[HSE06 hybrid DFT] HfNSnZr [P-6m2], neutral Zr antisite on the Hf site, pure-element reservoirs, 32-atom supercell (remark: doubtful: it includes the strain energy of another functional's geometry): formation enthalpy = -0.32 eV